## Ca adatom on free-standing 1H-WSe$_{2}$ monolayer with a WSe_6 vacancy, one W removed with all six nearest Se, as adsorbed, periodic sheet model with 74 atoms
HSE06+rVV10 on r²SCAN+rVV10 geometries results
highest filled level relative to the vacuum (on the atom's side): -5.31 eV
lowest empty level relative to the vacuum (on the atom's side): -4.73 eV

## one K atom on suspended single-layer 1H-MoTe$_{2}$ containing one Mo vacancy, as adsorbed, periodic sheet model with 62 atoms
r²SCAN+rVV10 results
highest filled level relative to the vacuum (on the atom's side): -3.91 eV
lowest empty level relative to the vacuum (on the atom's side): -3.36 eV

## single Sc atom on Se-deficient freestanding monolayer 1H-WSe$_{2}$, two neighbouring Se atoms removed from the top surface, as adsorbed, incident from above, supercell with 79 atoms in the sheet
HSE06+rVV10 on r²SCAN+rVV10 geometries results
highest filled level relative to the vacuum (on the atom's side): -4.90 eV
lowest empty level relative to the vacuum (on the atom's side): -3.95 eV